1. Rb3AsS4 (I-43m, cubic): r2SCAN+rVV10 electron effective mass m* 0.90 mₑ